compound  space group  functional  elastic Debye temperature [K]
Mg2Zn3STe4  R3m  PBEsol  208.8
tetragonal TaZrWMo intermetallic  P4mm, #99  PBEsol  245.8
MgZn2CdTe4  Pm  revPBE0  198.5
tetragonal ordered AgI₀.₇₅Br₀.₂₅  I4̄2m, #121  PBEsol  107.3
rhombohedral scandium indium gallium nitride (Sc₄In₂GaN₇)  R3m, #160  PBEsol  656.6
hexagonal BaAu intermetallic  P6₃/mmc, #194  PBEsol  102.3
BiSO3F  P21/m  HSE06  195.0
monoclinic rubidium sodium magnesium oxide (RbNaMgO₂)  C2/c, #15  PBEsol  282.9
monoclinic Ta₅Au intermetallic  C2/m, #12  PBEsol  254.6
tetragonal RuAgZn₂ intermetallic  P4/mmm, #123  PBEsol  362.6
Zr4Te4SSe3  Cm  rVV10  198.3
SrAg2S2  P-3m1  PBEsol  260.0
monoclinic copper cadmium aluminum sulfide (CuCdAlS₃)  Cm, #8  r2SCAN  320.6
tetragonal NbVPt₂ intermetallic  P4/mmm, #123  HSE06  416.5
monoclinic InSbSe₄  C2/m, #12  PBEsol  167.4
orthorhombic strontium gallium tin germanide (Sr₃Ga₂SnGe)  Imm2, #44  PBEsol  264.3